Computed values

Crystal, System, Functional, Shortest Li-S distance [Å]
Li adatom on a free-standing 1H-WS2 monolayer with a nearest-neighbour S divacancy in the top layer, at the site where it settles coming from above, r²SCAN+rVV10, 2.63